Compound & Symmetry & Case & Theory & Remark & Result \\
\hline
amorphous In-Ga-Zn oxide (In:Ga:Zn = 2:1:2) & - & O atom (bonded to 4 In at 2.08 to 2.46 Å), defect-free, quenched sample 1 & r²SCAN & such values missed their lab check; a learned potential made the glass & ¹⁷O NMR quadrupolar coupling parameter C_Q -3.32 MHz; EFG asymmetry parameter η 0.88 \\
rutile MgF2 & P42/mnm & Mo on Mg's site & r2SCAN with HSE06 band edges & less sure for a partly filled d or f shell; an unsure finite-size correction; the host's gap may be too narrow & E(+2/+1) - E$_{VBM}$ 2.67 eV; E$_{CBM}$ - E(+2/+1) 6.80 eV \\